First-principles data

CHC adlayer on Si-terminated Mo3Si(110), cell cross-section 1.35 nm^2; rev-vdW-DF2 (remark: the surface itself rearranges; at best metastable in rev-vdW-DF2; a forced packing, past saturation); work function at a coverage of 12.6 per nm²: 3.51 eV; Δq_Bader per adsorbate (mean, negative for electron gain) at 12.6 nm⁻²: -1.50 e; work function at a coverage of 13.3 per nm²: 3.23 eV; Δq_Bader per adsorbate (mean, negative for electron gain) at 13.3 nm⁻²: -0.97 e
initially bare NiSi(010), in the setting Pnma, whose b is the shortest axis, after adsorbing 7.1 Cl per nm², 1.13 nm² cell; rev-vdW-DF2//r2SCAN+rVV10 (remark: a rebuilt layer, which a real surface needn't reach; the starting surface has a lower form); E_vac − EF: 5.49 eV; ΔΦ relative to the unmodified surface: 0.62 eV
Cu(100) slab, initially bare, with Br surface coverage of 15.8 atoms per square nanometre, 1.01 nm^2 surface supercell; RPBE//r2SCAN+rVV10 (remark: a rebuilt layer, which a real surface needn't reach; r2SCAN+rVV10 missed its lab check on level shifts); E_vac − EF: 5.23 eV; ΔΦ relative to the unmodified surface: 0.89 eV
AlCl overlayer on Ru(0001), cell cross-section 1.02 nm^2; rev-vdW-DF2 (remark: at best metastable in rev-vdW-DF2; lies above a mixture of thinner and denser layers in rev-vdW-DF2); work function at a coverage of 10.8 per nm²: 5.37 eV; Δq_Bader per adsorbate (mean, negative for electron gain) at 10.8 nm⁻²: 1.04 e